DFT results

According to r²SCAN+rVV10, C14H12ClCoN11 (space group P2_1, No. 4) has an elastic constant C46 of 2.4 GPa.
According to DFT-r2SCAN, BaPdZn (space group P-6m2) has an elastic constant C11 of 79.9 GPa, an elastic constant C12 of 49.3 GPa, an elastic constant C13 of 30.7 GPa, an elastic constant C33 of 60.3 GPa and an elastic constant C44 of 22.0 GPa.
At the r²SCAN+U level, Ca2ZrMoO6 (space group P-1, No. 2) shows an elastic constant C44 of 67.9 GPa, an elastic constant C55 of 65.9 GPa, an elastic constant C66 of 120 GPa, an elastic constant C14 of 9.0 GPa, an elastic constant C15 of 4.0 GPa and an elastic constant C16 of -7.6 GPa.
At the DFT-r2SCAN level, VNi6Ge (space group P4/mmm) shows an elastic constant C11 of 322 GPa, an elastic constant C12 of 175 GPa, an elastic constant C13 of 182 GPa, an elastic constant C33 of 301 GPa, an elastic constant C44 of 126 GPa and an elastic constant C66 of 136 GPa.
At the DFT-r2SCAN level, Bi2Sn2O7 (space group Cc) shows an elastic constant C44 of 66.6 GPa, an elastic constant C55 of 55.6 GPa, an elastic constant C66 of 61.0 GPa, an elastic constant C15 of 19.8 GPa, an elastic constant C25 of -0.7 GPa and an elastic constant C35 of 1.4 GPa.
According to DFT-r2SCAN, Au5Al (space group C2/m, No. 12) has an elastic constant C11 of 158 GPa, an elastic constant C12 of 125 GPa, an elastic constant C13 of 129 GPa, an elastic constant C22 of 145 GPa, an elastic constant C23 of 155 GPa and an elastic constant C33 of 174 GPa.
According to DFT-r2SCAN, LaPdCuGe2 (space group I-4m2, No. 119) has an elastic constant C11 of 181 GPa, an elastic constant C12 of 57.0 GPa, an elastic constant C13 of 83.7 GPa, an elastic constant C33 of 163 GPa, an elastic constant C44 of 54.3 GPa and an elastic constant C66 of 42.1 GPa.
According to DFT-r2SCAN, RhGe2 (space group C2/m, No. 12) has an elastic constant C46 of 16.4 GPa.
According to DFT-r2SCAN, ScTa2Fe3 (space group P4/mmm, No. 123) has an elastic constant C11 of 324 GPa, an elastic constant C12 of 97.8 GPa, an elastic constant C13 of 85.8 GPa, an elastic constant C33 of 259 GPa, an elastic constant C44 of 62.7 GPa and an elastic constant C66 of 72.7 GPa.
According to DFT-r2SCAN, Ba2RhAg2 (space group C2/m, No. 12) has an elastic constant C44 of 11.3 GPa, an elastic constant C55 of 14.5 GPa, an elastic constant C66 of 11.8 GPa, an elastic constant C15 of 0.9 GPa, an elastic constant C25 of 4.7 GPa and an elastic constant C35 of -5.0 GPa.
At the r²SCAN+rVV10 level, Sr2Au2Bi3 (space group C2/m, No. 12) shows an elastic constant C11 of 79.6 GPa, an elastic constant C12 of 41.8 GPa, an elastic constant C13 of 40.5 GPa, an elastic constant C22 of 73.7 GPa, an elastic constant C23 of 42.8 GPa and an elastic constant C33 of 94.0 GPa.
According to DFT-r2SCAN, lead palladium oxide (space group Imma, No. 74) has an elastic constant C44 of 33.3 GPa, an elastic constant C55 of 47.9 GPa and an elastic constant C66 of 3.3 GPa.